Calculated properties

According to r²SCAN+rVV10, C14H17BrN2 (space group P2_1, no. 4) has an effective mass of electrons along the crystallographic b axis of 2.5 mₑ, an electron effective mass along the a axis of 3.7 mₑ and an out-of-plane (⊥ ab) electron effective mass m* of 13 mₑ.

At the r²SCAN level, RaSi7P10 (space group P1, no. 1) shows a hole effective mass along a direction 4° from [01−1] of 0.78 mₑ, a m* of holes at 7° from the normal to (100) of 1.5 mₑ and a hole effective mass along a direction 7° from [011] of 5.7 mₑ.